optB88-vdW//r2SCAN+rVV10 gives dicarbonyl(cyclopentadienyl)cobalt adsorbed on a full inhibitor layer of butanethiol (bound by BuSH → C4H9S* + ½ H2; 6.1 per nm²) on bare Cu(111) (1.48 nm² cell) (remark: not checked against measurements) a molecular adsorption energy (negative if bound) of -0.53 eV.
transition-state theory on ωB97M-V//r2SCAN+rVV10 gives tricarbonyl(trimethylenemethane)ruthenium adsorbed on a full inhibitor layer of (dimethylamino)trimethylsilane (bound by SiMe3(NMe2) → SiC3H9* + C2H6N*; 0.7 per nm²) on dried amorphous SiO2, with strained, exposed Si and 1.4 free OH per nm² (1.45 nm² cell) (remark: not checked against measurements; one patch of a glass that a learned potential made; the slab has a lower form; with estimated vibrations) an Arrhenius activation energy of molecular desorption at 250 °C of 0.69 eV, a log10 of the rate coefficient for molecular desorption in s⁻¹ at 150 °C of 9.3, a log10 of the rate coefficient for molecular desorption in s⁻¹ at 250 °C of 10.9 and a log10 of the rate coefficient for molecular desorption in s⁻¹ at 350 °C of 12.0.
transition-state theory on HSE06-D3(BJ)//r2SCAN+rVV10 predicts that the reaction [C4H10O3P]H* + HfI4 → [C4H10O3P]HfI3* + HI at a full inhibitor layer of butylphosphonic acid (bound by BuPO3H2 + OH* → PC4H10O3* + H2O; 3.3 per nm²) on amorphous HfO2 surface bearing 6.7 OH groups per nm² (A = 1.19 nm², P = 10 Pa) (remark: not checked against measurements; from a constrained structure, not a true saddle; one patch of a glass that a learned potential made; the top may be a constrained point on the way into the layer; with estimated vibrations) has a log10 of the rate constant of the reverse reaction in s⁻¹ at 250 °C of 5.4.
r2SCAN+rVV10 predicts that a full inhibitor layer of aniline (bound by aniline → C6H6N* + ½ H2) on W(110) (clean surface) (surface cell area 1.48 nm², 2.7 molecules nm⁻²) has a mean surface-adsorbate N-W bond length of 2.21 Å, a mean surface-adsorbate C-W bond length of 2.40 Å, a mean Q_Bader of a molecule's largest adsorbed fragment of -1.49 e and a change in the cell's dipole moment from the uninhibited surface (positive if its positive end points outward) of 1.51 e Å.
transition-state theory on rev-vdW-DF2//r2SCAN+rVV10 predicts that bis(ethylcyclopentadienyl)ruthenium adsorbed on a full inhibitor layer of acetone (bound by acetone → C3H5O* + ½ H2; 4.4 per nm²), less one molecule per cell, on Ru(0001) (clean surface) (A = 1.57 nm², P = 10 Pa) (remark: not checked against measurements; with estimated vibrations) has a log10 of the equilibrium fractional coverage by the intact molecule at 250 °C, ignoring reactions of -5.6.
rev-vdW-DF2//r2SCAN+rVV10 predicts that the reaction Ru(EtCp)2 → C14H17Ru* + H* (by C-H scission; Ru(EtCp)2 = bis(ethylcyclopentadienyl)ruthenium) at a full inhibitor layer of ethanol (bound by EtOH + OH* → C2H5O* + H2O; 3.4 per nm²), less one molecule per cell, on amorphous MoO3 with 4.1 × 10¹⁴ OH/cm² (model of Mo native oxide) (cell footprint 1.46 nm²) (remark: not checked against measurements; from a constrained structure, not a true saddle; its electronic state is in doubt; one patch of a glass that a learned potential made) has a transition-state level, with the zero of energy at the separated reactants of 0.48 eV and a ΔETS = ETS(with inhibitor) − ETS(without inhibitor), best site on each surface of 0.22 eV.
optB88-vdW//r2SCAN+rVV10 predicts that the reaction C8H18O3P* + H* → C8H18 + HO3P* at a full inhibitor layer of octylphosphonic acid (bound by OctPO3H2 + NH2* → PC8H18O3* + NH3; 4.3 per nm²) on a-Si3N4 with an areal density of 4.3 per nm² for NH2 and 4.3 per nm² for NH (cell footprint 1.16 nm²) (remark: r2SCAN+rVV10 missed its lab check on layers' densities and losses; its edge-sharing tetrahedra may be unusually reactive; one patch of a glass that a learned potential made; the slab has a lower form) has a ΔE‡ of 2.78 eV.
rev-vdW-DF2//r2SCAN+rVV10 gives the reaction [C8H17S]* + MoO2Cl2 → Cl* + [C8H17S]MoO2Cl at a full inhibitor layer of 1-octanethiol (bound by OctSH → C8H17S* + ½ H2; 5.6 per nm²) on bare (100) face of TiN (cell footprint 1.78 nm²) (remark: not checked against measurements) a reaction energy from the separated reactants to the separated products of 1.55 eV.